DFT results

the transition state of the gas-phase protolysis Pt(CH3)3Cp + HCl → Pt(CH3)2CpCl + CH4 (singlet path, step 1 of 2) was studied in ωB97X-D3(BJ), where its absolute frequency of the imaginary mode equals 379 cm^-1, its Pt–H bond length (additional bond between the reactants) equals 1.90 Å, its MBO of the extra Pt–H bond between the two reactants equals 0.16 and its Hirshfeld group charge Q of the atoms originating from the first reactant equals 0.50 e.
Within ωB97X-D3(BJ), the transition state for the gas-phase ligand-exchange reaction TaBr5 + SiH2Cl2 → TaBr4Cl + SiH2BrCl (singlet path) is found to have an absolute frequency of the imaginary mode of 142 cm^-1 and a Hirshfeld group charge Q of the atoms originating from the first reactant of 0.02 e.
Within ωB97X-D3(BJ), the transition state of the gas-phase oxidative addition Rh(acac)(cod) + HCl → RhH(acac)(cod)Cl (singlet path; acac: acetylacetonate, cod: 1,5-cyclooctadiene) is found to have an absolute frequency of the imaginary mode of 648 cm^-1 and a Hirshfeld group charge Q of the atoms originating from the first reactant of 0.21 e.
Within ωB97X-D3(BJ), TS(BBr3 + Si2H6 → BBr2SiH3 + SiH3Br, gas-phase silylation) (singlet path) is found to have an absolute frequency of the imaginary mode of 104 cm^-1, a Br–Si bond length (additional bond between the reactants) of 2.72 Å, a MBO of the extra Br–Si bond between the two reactants of 0.33, a B–Si bond length (additional bond between the reactants) of 2.37 Å, a MBO of the extra B–Si bond between the two reactants of 0.28 and a Hirshfeld group charge Q of the atoms originating from the first reactant of -0.13 e.
Within ωB97X-D3(BJ), the transition state for the gas-phase ligand-exchange reaction HfCl4 + SiH2Cl2 → HfHCl3 + SiHCl3 (singlet path, step 1 of 2) is found to have an absolute frequency of the imaginary mode of 122 cm^-1, a Hf–Si bond length (additional bond between the reactants) of 2.96 Å, a MBO of the extra Hf–Si bond between the two reactants of 0.18, a Hf–Cl bond length (additional bond between the reactants) of 2.75 Å, a MBO of the extra Hf–Cl bond between the two reactants of 0.32 and a Hirshfeld group charge Q of the atoms originating from the first reactant of -0.08 e.
the transition state of the gas-phase silylation HfI4 + Si2H6 → Hf(SiH3)I3 + SiH3I (singlet path) was studied in ωB97X-D3(BJ), where its absolute frequency of the imaginary mode equals 136 cm^-1, its Hf–Si bond length (additional bond between the reactants) equals 2.82 Å, its MBO of the extra Hf–Si bond between the two reactants equals 0.36, its hafnium–hydrogen interatomic distance (shorter additional reactant–reactant bond) equals 2.16 Å, its MBO(Hf–H) for the shorter additional inter-reactant bond equals 0.21 and its Hf–H bond length for the longer additional bond between the two reactants equals 2.57 Å.
Within ωB97X-D3(BJ), the transition state of the gas-phase silylation Rh(acac)(cod) + Si2H6 → Rh(SiH3)(cod) + SiH3OC(CH3)(CHC(CH3)(O)) (singlet path, step 2 of 2; acac: acetylacetonate, cod: 1,5-cyclooctadiene) is found to have an absolute frequency of the imaginary mode of 142 cm^-1, a Rh–Si bond length (additional bond between the reactants) of 2.60 Å, a MBO of the extra Rh–Si bond between the two reactants of 0.44 and a Hirshfeld group charge Q of the atoms originating from the first reactant of 0.17 e.
the transition state of the gas-phase ligand exchange WH2Cp2 + Al(CH3)3 → WH2(CH3)Cp + Al(CH3)2Cp (singlet path) was studied in ωB97X-D3(BJ), where its absolute frequency of the imaginary mode equals 106 cm^-1, its W–Al bond length (additional bond between the reactants) equals 2.70 Å, its MBO of the extra W–Al bond between the two reactants equals 0.39, its H–Al bond length (additional bond between the reactants) equals 1.75 Å, its MBO of the extra H–Al bond between the two reactants equals 0.40 and its Hirshfeld group charge Q of the atoms originating from the first reactant equals 0.12 e.
the saddle point for WF6 + Si(NH2)(OSiH3)3 → W(NHSi(OSiH3)3)F5 + HF on the gas-phase potential energy surface (singlet path; second reactant: a molecular model of an amino group on oxide; surface modeled: silicon oxynitride) was studied in ωB97X-D3(BJ), where its absolute frequency of the imaginary mode equals 158 cm^-1 and its Hirshfeld group charge Q of the atoms originating from the first reactant equals -0.04 e.
the transition state of the gas-phase reaction MoH2Cp2 + Si(NH2)4 → MoH2(NHSi(NH2)3)Cp + CpH (singlet path; second reactant: a molecular model of an amino group; surface modeled: silicon nitride) was studied in ωB97X-D3(BJ) (remark: another of the model's groups binds in the highest saddle, which may lie too low), where its absolute frequency of the imaginary mode equals 1217 cm^-1, its Mo–N bond length (additional bond between the reactants) equals 2.30 Å, its MBO of the extra Mo–N bond between the two reactants equals 0.41 and its Hirshfeld group charge Q of the atoms originating from the first reactant equals -0.09 e.
the transition state of the gas-phase reaction MoCp2 + Si(NH2)4 → MoH(NHSi(NH2)3)Cp2 (singlet path; second reactant: a molecular model of an amino group; surface modeled: silicon nitride) was studied in ωB97X-D3(BJ), where its absolute frequency of the imaginary mode equals 1315 cm^-1 and its Hirshfeld group charge Q of the atoms originating from the first reactant equals 0.17 e.
Within ωB97X-D3(BJ), the transition state of the gas-phase silylation Rh(C2H4)2(acac) + Si2H6 → Rh(C2H4)2(SiH3) + SiH3OC(CH3)(CHC(CH3)(O)) (singlet path, step 2 of 2; acac: acetylacetonate) is found to have an absolute frequency of the imaginary mode of 148 cm^-1, a Rh–Si bond length (additional bond between the reactants) of 2.51 Å, a MBO of the extra Rh–Si bond between the two reactants of 0.54 and a Hirshfeld group charge Q of the atoms originating from the first reactant of 0.17 e.
Within ωB97X-D3(BJ), the transition state of the gas-phase ligand exchange TaI5 + SiH3N(CH3)2 → Ta(N(CH3)2)I4 + SiH3I (singlet path) is found to have an absolute frequency of the imaginary mode of 119 cm^-1 and a Hirshfeld group charge Q of the atoms originating from the first reactant of 0.09 e.
Within ωB97X-D3(BJ), the transition state of the gas-phase reaction C6H5NH2 + Si(O)(OSiH3)2 → Si(OH)(OSiH3)2(NHC6H5) (singlet path; second reactant: a molecular model of a silanone, which is an Si=O; surface modeled: silica) is found to have an absolute frequency of the imaginary mode of 1441 cm^-1 and a Hirshfeld group charge Q of the atoms originating from the first reactant of 0.26 e.
Within ωB97X-D3(BJ), the transition state for the gas-phase ligand-exchange reaction SiH(CH3)3 + Zn(C2H5)2 → Si(CH2CH3)(CH3)3 + ZnH(C2H5) (singlet path) is found to have an absolute frequency of the imaginary mode of 226 cm^-1, a Si–Zn bond length (additional bond between the reactants) of 2.53 Å, a MBO of the extra Si–Zn bond between the two reactants of 0.32 and a Hirshfeld group charge Q of the atoms originating from the first reactant of -0.08 e.
Within ωB97X-D3(BJ), the transition state of the gas-phase oxidative addition MoCp2 + CH3OH → MoH(CH3O)Cp2 (triplet path) is found to have an absolute frequency of the imaginary mode of 888 cm^-1, a Hirshfeld group charge Q of the atoms originating from the first reactant of 0.37 e and a N_α − N_β on the first reactant fragment of 1.65.